## cubic antiperovskite Na3OCl, native Na interstitial
r2SCAN with HSE06 band edges results
transition level ε(0/+) measured from the VBM: 3.56 eV
transition level ε(0/+) measured down from the CBM: 0.02 eV

## HfSiO4 (No. 141), vacancy–P defect pair (Vac_{O}–P_{Si})
HSE06 hybrid DFT results
transition level ε(+/3+) measured from the VBM: 2.35 eV
transition level ε(+/3+) measured down from the CBM: 4.89 eV
transition level ε(-/+) measured from the VBM: 5.75 eV
transition level ε(-/+) measured down from the CBM: 1.49 eV
transition level ε(3-/-) measured from the VBM: 5.89 eV
transition level ε(3-/-) measured down from the CBM: 1.35 eV

## Ga3AlN4 (No. 215), Al vacancy defect
r2SCAN with HSE06 band edges results
transition level ε(3-/2-) measured from the VBM: 2.94 eV
transition level ε(3-/2-) measured down from the CBM: 0.69 eV

## alpha-Ga4GeO8, native Ga interstitial
HSE06 hybrid DFT results
transition level ε(+/3+) measured from the VBM: 2.95 eV
transition level ε(+/3+) measured down from the CBM: 1.33 eV

## Cu2CdGeSe2S2 (No. 5), substitutional Sm impurity at the Cd site
HSE06 hybrid DFT results
remark: 4f levels left out
transition level ε(0/+) measured from the VBM: 1.19 eV
transition level ε(0/+) measured down from the CBM: 0.01 eV

## orthorhombic BeSiN2 (Pna21), Si on Be's site
r2SCAN with HSE06 band edges results
remark: further charges may be stable
transition level ε(0/2+) measured from the VBM: 4.76 eV
transition level ε(0/2+) measured down from the CBM: 1.74 eV

## TeSe (No. 1), Se vacancy defect, 1a position with (x, y, z) = (0.5, 0.23, 0.68)
r2SCAN+rVV10 with HSE06 band edges results
remark: further charges may be stable
transition level ε(0/2+) measured from the VBM: 0.31 eV
transition level ε(0/2+) measured down from the CBM: 0.70 eV
transition level ε(-/0) measured from the VBM: 0.39 eV
transition level ε(-/0) measured down from the CBM: 0.62 eV
transition level ε(2-/-) measured from the VBM: 0.59 eV
transition level ε(2-/-) measured down from the CBM: 0.42 eV

## Ca2P2S6 (P21/c), P vacancy
HSE06 hybrid DFT results
transition level ε(-/+) measured from the VBM: 2.35 eV
transition level ε(-/+) measured down from the CBM: 1.87 eV
transition level ε(3-/-) measured from the VBM: 3.12 eV
transition level ε(3-/-) measured down from the CBM: 1.11 eV